crystal  symmetry  system  experiment  theory  remark  result
Co₅Pd  P4/mmm  (110) surface plane, thickness t = 5.4 Å  -  DFT (PBEsol)  -  net magnetization 1.54 μ_B/atom
MnFeHfSi₂  I4̄m2  -  -  SevenNet-l3i5 (machine-learned potential)  -  mean atomic volume 14.0 Å^3/atom
NbGeC₂  P3m1  tantalum at the niobium position (site 2 of 4), doped with 8.33% tantalum  -  DFT (PBEsol)  -  D(E) averaged from about 0.4 eV below to about 0.4 eV above EF 0.326 states/eV per atom
WTe₂  -  selenium at the tellurium position in a sheet, doped with 12.5% selenium  -  DFT (PBEsol)  doubtful  ionization potential (IP) 4.83 eV
Ba₄OBr₆  P6₃mc  cesium at the barium position (10-fold site), on 1 of 16 sublattice sites  -  DFT (PBEsol)  -  substitutional energy 4.07 eV
Ti₂W  P2₁/m  (010) surface plane, thickness t = 4.5 Å  -  hybrid DFT (HSE06)  doubtful: it includes the strain energy of another functional's geometry  specific surface energy 2.31 J m⁻²
Rh₇Co  Fm3̄m  -  -  r2SCAN+rVV10  not the ground state  D(E) averaged from about 0.4 eV below to about 0.4 eV above EF 1.113 states/eV per atom; spin polarization P close to the Fermi level -6.31 %; maximum spin magnetic moment on a single atom 2.323 Bohr magnetons
Ge₂SSe₃  Cm  arsenic at the selenium position (site 3 of 3), doped with 8.33% arsenic  -  DD-RSH-CAM  -  calculated largest gap near EF 2.109 eV; calculated energy of the lowest unoccupied state relative to the highest occupied state 2.109 eV; total spin moment per cell 1 Bohr magnetons; maximum spin magnetic moment on a single atom 0.448 Bohr magnetons
Sc₂Te₃  P1̄  neutral tellurium monovacancy (site 1 of 6), 40 atoms/cell  -  N12  doubtful: the moment doesn't fit the electron count, so bands are partly filled on this k-mesh  total spin moment per cell 0.573 Bohr magnetons; maximum spin magnetic moment on a single atom 0.093 Bohr magnetons
BaCuSF  P4/nmm  (100) surface plane, thickness t = 12.1 Å  BaCuSF (P4/nmm): band gap = 3.2 eV (298 K, bulk, undoped)  DFT (r2SCAN)  -  calculated band-gap energy 1.95 eV
Sr₂RuGaN  P4/mmm  neutral antisite nitrogen on the gallium sublattice, 30 atoms/cell  -  rev-vdW-DF2  -  D(E) averaged from about 0.4 eV below to about 0.4 eV above EF 0.532 states/eV per atom
ErSF  P4/nmm  -  -  DFT (r2SCAN)  not the ground state  net magnetization 1.00 μ_B/atom
Sr₃HfNb₂O₉  P4/mmm  neutral strontium monovacancy (site 2 of 2), 30 atoms/cell  -  hybrid DFT (HSE06)  -  D(E) averaged from about 0.4 eV below to about 0.4 eV above EF 0.155 states/eV per atom
Ni₂CuZn₅  I4/mmm  -  -  DFT (r2SCAN)  -  unit-cell parameter a 5.275 Å; c 7.100 Å
Sc₈SnGe₃Se₄  R3̄m  -  -  DFT (LDA)  -  D(E) averaged from about 0.4 eV below to about 0.4 eV above EF 0.317 states/eV per atom
Pb3PdO4  I4/mmm  -  -  DFT (r2SCAN)  -  heat of formation -0.89 eV per atom